Calculated properties

GGA-PBEsol gives a neutral nickel antisite on the silicon site (Ni_Si) in trigonal Ni6BSi2 in #157 (27 atoms per supercell) an average DOS within approximately ±0.4 eV of the Fermi level of 0.659 states/eV per atom.
r²SCAN+SOC gives a neutral indium vacancy defect (Vac_In) in hexagonal Nb4InSiC2 in #187 (32-atom supercell, elemental reference states) (remark: doubtful: it includes the strain energy of another functional's geometry) a ΔEf of 2.38 eV.
PBEsol+DMFT gives a neutral Mn vacancy (next to 4 Nb and 4 Ti) in Ti2NbMn3 in P4/mmm (24-atom cell) a largest long-lived d-shell local moment in the paramagnetic state of 1.772 μ_B and a largest instantaneous d-electron local moment of 2.580 μ_B.
rev-vdW-DF2 gives rhombohedral Ba2AuO2I in #166 (remark: doubtful) a hole eff. mass (directional harmonic avg.) of 4.228 m₀.
GGA-PBEsol predicts that a hafnium substitutional on vanadium (Hf_V) in spinel Mg2VO4 (on 1 of 4 sublattice sites) has an average DOS within approximately ±0.4 eV of the Fermi level of 0.284 states/eV per atom, a spin polarisation of the electronic states near the Fermi level of 99.34 %, a net magnetic moment of the simulation cell (spin only) of 3 μ_B and a largest single-site spin moment (m_max) of 0.890 μ_B.
GGA-PBEsol predicts that a neutral aluminum antisite on the phosphorus site (Al_P) (next to 3 Al and 1 Ga) in monoclinic GaAl3P3As in #6 (32 atoms per supercell) (remark: doubtful: the moment doesn't fit the electron count, so bands are partly filled on this k-mesh) has a calculated HOMO-LUMO gap of 0.000 eV.
Experiment gives undoped LuVO4 (I41/amd) a band gap of 3.8 eV (single crystal). GGA-PBEsol predicts that a cadmium substitutional on vanadium (Cd_V) in zircon-type lutetium orthovanadate in #141 (on 1 of 6 sublattice sites) (remark: doubtful: the moment doesn't fit the electron count, so bands are partly filled on this k-mesh) has a calculated max. energy gap near EF of 2.253 eV and a calculated HOMO-LUMO gap of 0.000 eV.
GGA-PBEsol gives the (110) monoclinic Ti4InGa surface in #12 (11.4 Å thick layer) an average DOS within approximately ±0.2 eV of the Fermi level of 1.182 states/eV per atom.